DFT results

Calculations on Fe3Sc3Ga2Se12 [P63, hexagonal] with r²SCAN (remark: the magnetic order is undecided) yield a magnetization M of 0.23 μ_B/atom.
Calculations on ScNi2Zn2Ge [P6/mmm, hexagonal] with PBE yield a magnetization M of 0.00 μ_B/atom.